Simulation summary

chlorinated monoclinic HfO2(-111) surface with 2.3 terminal and 6.9 bridging Cl atoms per nm², reaction Cl* + Hf(OtBu)4 → OtBu* + HfCl(OtBu)3 (Hf(OtBu)4 = tetrakis(tert-butoxo)hafnium), 1.31 nm² periodic slab model by HSE06-D3(BJ)//r2SCAN+rVV10 (remark: r2SCAN+rVV10 missed its lab check on barriers; a higher saddle may lie on the way; crowded by its periodic images; includes the strain of a crowded layer) => ΔE‡ (from the adsorbed state) 2.45 eV, ΔE‡ relative to the separated reactants 1.25 eV
bare TiN(100) surface, reaction Mo(CO)6 → Mo(CO)5* + CO* at a full inhibitor layer of hexafluoroacetylacetone (enol) (bound by Hhfac → C5HO2F6* + ½ H2; 2.8 per nm²), 1.78 nm² periodic slab model by rev-vdW-DF2//r2SCAN+rVV10 (remark: not checked against measurements; from a constrained structure, not a true saddle; its electronic state is in doubt) => ΔE‡ (from the adsorbed state) 5.27 eV